Crystal  System  Theory  Remark  Common logarithm of the reaction frequency per free site in s⁻¹ at 150 °C, gas supplied at 1 Torr  Common logarithm of the reaction frequency per free site in s⁻¹ at 250 °C, gas supplied at 1 Torr  Common logarithm of the reaction frequency per free site in s⁻¹ at 350 °C, gas supplied at 1 Torr  log10 k_ads→TS (s⁻¹) at 150 °C, adsorbed state as reactant  log10 k_ads→TS (s⁻¹) at 250 °C, adsorbed state as reactant  log10 k_ads→TS (s⁻¹) at 350 °C, adsorbed state as reactant
amorphous SiO2 with 4.1 F/nm²  ligand transfer F* + SiHCl(CH3)2 → H* + SiFCl(CH3)2, which hands H to a top Si atom (originally bonded to 3 O and 1 F), 1.45 nm² surface cell  transition-state theory on ωB97M-V//r²SCAN+rVV10 with a CCSD(T) cluster correction  r2SCAN+rVV10 missed its lab check on barriers; one patch of a glass that a learned potential made; the surface is metastable, as it has a lower form  -19.2  -15.4  -12.9  -12.5  -7.9  -4.7